Compound	System	Theory	Remark	log10(k_f/s⁻¹) at 200 °C	log10(k_f/s⁻¹) at 300 °C	log10(k_f/s⁻¹) at 400 °C
surface reaction CH₃CH(CH₃)OH_ads → CH₃CH(CH₃)O_ads + H_ads on Ru(0001) with 4.9 × 10¹⁴ cm⁻² of preadsorbed C₂H₅	surface cell area 1.02 nm²	harmonic transition-state theory on optB88-vdW//rev-vdW-DF2	the same calculation in rev-vdW-DF2 missed its lab check on clean surfaces' barriers; the layer has a lower arrangement that the search missed; the search may have missed a lower arrangement of the layer; may be too fast, as any rise to the separated fragments isn't counted	7.8	8.6	9.3